Simulation summary

- InGaAlSb₃ [P3m1, no. 156]: r2SCAN meta-GGA elastic Debye temperature 250.1 K
- NbVN2 [Pmm2]: DFT (PBE) elastic Debye temperature 854.2 K
- AlB2-type tantalum diboride [P6/mmm, no. 191]: r2SCAN meta-GGA elastic Debye temperature 642.5 K; vs experimental value: Debye temperature = 545 K
- In₂NP [Pmc2₁, no. 26]: DFT (PBE) elastic Debye temperature 313.8 K